First-principles data

DFT (PBEsol) predicts that a Rh-for-Co substitution (Rh_Co) in orthorhombic LaCoC₂ [Amm2] (1 in every 8 substituted) has a DOS near EF (about ±0.4 eV) of 0.438 states/eV per atom.
r2SCAN+SOC predicts that a neutral S interstitial (Sᵢ) in orthorhombic Zr₃AlS [Cmcm] (30 atoms per supercell) has a DOS near EF (about ±0.4 eV) of 0.535 states/eV per atom.
SCAN+rVV10 predicts that a Ta-for-Ag substitution (Ta_Ag) in tetragonal Ti₂Ag [I4/mmm] (1 in every 9 substituted) has a DOS near EF (about ±0.4 eV) of 0.745 states/eV per atom.
DFT (PBEsol) predicts that Sb substituting for Se (6-fold site) in Ge2Se3 [R-3m] (1 in 21) has a DOS near EF (about ±0.4 eV) of 0.421 states/eV per atom.
r2SCAN meta-GGA predicts that tetragonal Cs₂HgF₅ [P4/mmm] has a DOS near EF (about ±0.4 eV) of 0.439 states/eV per atom.
HSE06 hybrid DFT gives a neutral F vacancy (V_F) (2-fold site) in tetragonal Rb₂NaNbOF₅ [I4mm] (30 atoms per supercell) (remark: doubtful: the average over energy may be far from the value at the Fermi level itself, and can even change the other way) a DOS near EF (about ±0.4 eV) of 0.286 states/eV per atom.
HSE06+D3(BJ) gives a neutral S-on-Se antisite (S_Se) (site 2 of 4) in trigonal TaPt₂S₂Se₄ [P3m1] (36 atoms per supercell) a DOS near EF (about ±0.4 eV) of 0.181 states/eV per atom.
DFT-LDA predicts that a neutral Ir vacancy (V_Ir) in tetragonal Ru₂IrCuAl₄ [P4/mmm] (32 atoms per supercell) has a DOS near EF (about ±0.4 eV) of 0.316 states/eV per atom.
DFT-LDA predicts that B substituting for N (site 4 of 8) in Ti2Mo5CrN8 [P3m1] (12.5% B) has a DOS near EF (about ±0.4 eV) of 0.464 states/eV per atom, a net spin magnetic moment per cell of 0.000 μB and a maximum local spin moment of 0.000 μB.
r2SCAN meta-GGA predicts that a Cd-for-In substitution (Cd_In) in tetragonal Ti₃Ir₄In [P4/mmm] (1 in every 4 substituted) has a DOS near EF (about ±0.4 eV) of 0.566 states/eV per atom.
DFT (PBEsol) gives a neutral Pd vacancy (V_Pd) (site 3 of 4) in orthorhombic TiMoPd₆ [Pmm2] (32 atoms per supercell) a DOS near EF (about ±0.4 eV) of 0.691 states/eV per atom.
HISS predicts that a neutral Cu-on-U antisite in UAuCu4 [F-43m] (24-atom cell) (remark: not the ground state) has a DOS near EF (about ±0.4 eV) of 0.348 states/eV per atom, a spin polarisation in the vicinity of the Fermi level of 7.09 %, a net spin magnetic moment per cell of 7.167 μB and a maximum local spin moment of 1.982 μB.